First-principles data

Formula & Symmetry & System & Theory & Remark & Result & expt. \\
\hline
Fe14AlSi & P4/mmm & Ni substituting for Fe (site 3 of 5), 1 in 28 & DFT (LDA) & - & N(E) within ~0.4 eV of E$_{F}$ 1.154 states/eV per atom; spin polarization near the Fermi level -0.87 %; total spin magnetic moment of the cell 56.29 μ_B; maximum site-projected spin moment 2.353 μ_B & - \\
sodium vanadium fluoride (NaVF$_{4}$) & #14 & (001) face, t$_{film}$ = 3.7 Å & DFT-HSE06 & - & conduction band minimum below the vacuum level 2.18 eV & - \\
Ag$_{2}$Al$_{2}$TeSe$_{3}$ & #5 & - & DFT-HSE06 & - & average distance from Te to its 4 nearest neighbors 2.691 angstrom; average distance from Se to its 4 nearest neighbors 2.548 angstrom & - \\
Mo2Ga2C & P63/mmc & Sn substituting for Ga, 1 in 16 & DFT-PBEsol & - & ΔE$_{sub}$ 0.21 eV & - \\
SnGe$_{9}$Si$_{2}$ & #115 & - & DFT-HSE06 & - & calculated max. energy gap near E$_{F}$ 0.663 eV; calculated gap between the highest occupied and lowest unoccupied levels 0.663 eV & - \\
iridium indium selenide (Ir$_{4}$InSe$_{8}$) & #119 & neutral indium-on-selenium antisite (3-fold site), cell size N$_{atoms}$ = 26 & HSEsol & - & N(E) within ~0.4 eV of E$_{F}$ 0.139 states/eV per atom & - \\
niobium ruthenium boride (Nb$_{2}$Ru$_{6}$B) & #225 & (111) face, t$_{film}$ = 4.5 Å & r2SCAN+D3(BJ)-ATM & - & vacuum work function 4.97 eV & - \\
indium aluminum antimonide (In$_{5}$AlSb$_{6}$) & #156 & tellurium dopant on an antimony site (site 4 of 6), site fraction 1/18 & DFT-r2SCAN & - & lattice constant a 4.627 angstrom; c lattice constant 22.40 angstrom; average distance from the dopant site to its 4 nearest neighbors 2.901 angstrom; relative change in mean atomic volume 1.279 % & - \\
NaCl-type KI & - & - & DFT-r2SCAN & - & longitudinal sound velocity v$_{l}$ (polycrystalline) 2.623 km s⁻¹; v$_{t}$ (polycrystal) 1.466 km s⁻¹; Debye temperature Θ$_{D}$ from the average sound velocity 137.1 K & longitudinal speed of sound = 2.54 km/s (rock salt, single crystal, 298 K, Hill average of single-crystal constants, ultrasonic pulse), transverse speed of sound = 1.371 km/s (NaCl structure, polycrystal, derived from elastic constants and density, VRH average), Debye temperature = 131 K (single crystal) \\
intermetallic NbWMo$_{2}$ & #71 & - & DFT-PBEsol & - & N(E) within ~0.2 eV of E$_{F}$ 0.451 states/eV per atom; average Fermi velocity 7.656 10⁵ m/s; G$_{Hill}$ 117.3 GPa; E$_{Hill}$ 306.7 GPa; VRH Poisson's ratio 0.307; longitudinal sound velocity v$_{l}$ (polycrystalline) 5.868 km s⁻¹ & - \\
lanthanum nickel ruthenium germanide (LaNiRuGe$_{2}$) & #119 & (100) face, t$_{film}$ = 12.2 Å & DFT-HSE06 & - & vacuum work function 3.72 eV & - \\
Ba2SrReO6 & C2/m & - & DFT-r2SCAN & - & lattice constant a 10.42 angstrom; length of lattice vector b 6.014 angstrom; c lattice constant 6.117 angstrom & - \\
Ga4N2PAs & Pm & neutral P vacancy, 32-atom cell & DFT-HSE06 & - & N(E) within ~0.4 eV of E$_{F}$ 0.092 states/eV per atom & - \\
La$_{2}$AsTe & #59 & - & HSE03 & - & Debye temperature Θ$_{D}$ from the average sound velocity 246.9 K & - \\
InGa$_{4}$P$_{3}$As$_{2}$ & #44 & - & PET-MAD-S 1.6 (machine-learned potential) & - & v$_{t}$ (polycrystal) 2.957 km s⁻¹; Debye temperature Θ$_{D}$ from the average sound velocity 347.2 K & - \\
Ga7BAs4Sb4 & Amm2 & Se substituting for As (site 1 of 3), 1 in 8 & DFT-HSE06 & - & calculated max. energy gap near E$_{F}$ 0.578 eV; calculated gap between the highest occupied and lowest unoccupied levels 0.000 eV & - \\
intermetallic MnFeAl$_{2}$ & - & (110) thin film, around 8 angstroms thick, outermost iron swapped out for ruthenium & BEEF-vdW & - & total magnetic moment per atom 0.88 μ_B/atom & - \\
intermetallic NbPt$_{2}$ & - & (110) thin film, around 10 angstroms thick, outermost niobium swapped out for tantalum & DFT-r2SCAN & - & vacuum work function 4.94 eV & - \\
intermetallic BaCaBi & #129 & - & PET-OMat-S (machine-learned potential) & - & G$_{Hill}$ 12.73 GPa; E$_{Hill}$ 32.12 GPa; elastic stiffness constant C$_{11}$ 38.19 GPa; elastic stiffness constant C$_{12}$ 13.79 GPa; elastic stiffness constant C$_{13}$ 14.40 GPa; elastic stiffness constant C$_{33}$ 40.39 GPa & - \\
MgHgGePbP$_{4}$ & #82 & - & MS1 & - & ΔE$_{f}$ -0.07 eV per atom & - \\
intermetallic LaRhIn$_{2}$ (001) surface & #63 & t$_{film}$ = 11.9 Å & DFT-r2SCAN & - & ⟨d$_{NN}$⟩ 2.728 angstrom; slab thickness between the outermost nuclei 10.98 angstrom; shortest interatomic distance 2.654 angstrom & - \\
intermetallic Ti$_{5}$ZnAl$_{2}$ & #12 & - & r2SCAN+rVV10+SOC & - & N(E) within ~0.4 eV of E$_{F}$ 0.917 states/eV per atom & - \\
La$_{2}$PdZnAs$_{2}$O$_{2}$ & #115 & selenium dopant on an arsenic site, site fraction 1/8 & r2SCAN+rVV10+SOC & - & ΔE$_{sub}$ -1.00 eV & - \\
intermetallic NpCo$_{2}$ & #227 & neutral neptunium vacancy, cell size N$_{atoms}$ = 24 & DFT-PBEsol & doubtful & N(E) within ~0.4 eV of E$_{F}$ 2.001 states/eV per atom; spin polarization near the Fermi level 57.94 %; total spin magnetic moment of the cell 12.38 μ_B; maximum site-projected spin moment 2.668 μ_B & - \\